DFT results

r2SCAN+D4 gives orthorhombic LuSBr in Pmmn a ΔE for Br(s) release of 2.35 eV per Br atom and a first-stage gravimetric bromine release capacity of 13.9 %.

r2SCAN+rVV10 gives FeAlBr6 in R3 a ΔE for Br(s) release of 0.58 eV per Br atom and a first-stage gravimetric bromine release capacity of 5.7 %.

optB86b-vdW predicts that vacancy-ordered double perovskite Rb2PdBr6 in Fm-3m has a ΔE for Br(s) release of 0.46 eV per Br atom.

r2SCAN+D4 predicts that LaTeBr in Pnma has a ΔE for Br(s) release of 2.55 eV per Br atom and a first-stage gravimetric bromine release capacity of 23.1 %.

r2SCAN+rVV10 gives rhombohedral CsGeBr3 in R3m a ΔE for Br(s) release of 1.04 eV per Br atom and a first-stage gravimetric bromine release capacity of 35.9 %.

optB86b-vdW predicts that triclinic PdSe6Br2 in P-1 (remark: the crystal is unstable) has a ΔE for Br(s) release of -0.05 eV per Br atom.

r2SCAN+D4 predicts that trigonal BiTeBr (bismuth tellurium bromide) in P3m1 has a ΔE for Br(s) release of 1.20 eV per Br atom and a first-stage gravimetric bromine release capacity of 19.2 %.

optB86b-vdW predicts that Cs2PdBr6 in P-3m1 (remark: the crystal is unstable) has a ΔE for Br(s) release of 0.27 eV per Br atom.

r2SCAN+rVV10 gives Fe2HfBr10 in C2/m a ΔE for Br(s) release of 0.51 eV per Br atom and a first-stage gravimetric bromine release capacity of 7.3 %.

r2SCAN+rVV10 gives tetragonal Cs2PdBr4 (cesium tetrabromopalladate) in I4/mmm (remark: the crystal is unstable) a ΔE for Br(s) release of 0.65 eV per Br atom.